With LAK on r2SCAN geometries, we obtain for an In atom (neighbours O at 2.04, 2.06, 2.11, 2.23 and 2.29 Å; nearest metal In at 3.19 Å; 2.81 Å from the defect) at interstitial H (charge 0; as H on metal; nearest metals In at 2.1 Å, In at 2.7 Å, In at 2.8 Å, Zn at 3.0 Å and In at 3.4 Å) in amorphous InGaZnO4 of low density (5.53 g/cm³) (remark: a learned potential made the glass; this form is never the stable one in HSE06) a Ns↑ − Ns↓ in the atom's PAW sphere of -0.002 electrons, an on-site p spin magnetisation within the PAW radius of -0.002 electrons and a spin-up minus spin-down d occupation in the atom's PAW sphere of 0.002 electrons.